orthorhombic YBi3 (Pmm2, no. 25) by r²SCAN+rVV10 → plasma energy 2.04 eV, Fermi velocity v_F (rms) 8.16 ×10⁵ m/s, resistivity–mean free path product (ρλ) 108 ×10⁻¹⁶ Ω m², minimum plasma energy ħω_p 1.34 eV, maximum plasma frequency 2.83 eV, ρλ along the most favorable axis 70.8 ×10⁻¹⁶ Ω m²
orthorhombic Ta6Nb5W (Immm, no. 71) by r2SCAN → plasma energy 7.30 eV, Fermi velocity v_F (rms) 5.51 ×10⁵ m/s, resistivity–mean free path product (ρλ) 5.41 ×10⁻¹⁶ Ω m², minimum plasma energy ħω_p 6.53 eV, maximum plasma frequency 8.05 eV, ρλ along the most favorable axis 4.43 ×10⁻¹⁶ Ω m²